{"compound": "ruthenium monosilicide", "space_group": "Pm-3m", "system": "interstitial He, energetically preferred site, He with 1 Si and 1 Ru neighbors", "method": "r²SCAN", "minimum He-Si distance [Å]": 1.53, "minimum He-Ru distance [Å]": 1.84, "separation of the helium atom from the closest ideal He-neighboring silicon lattice site [Å]": 0.98}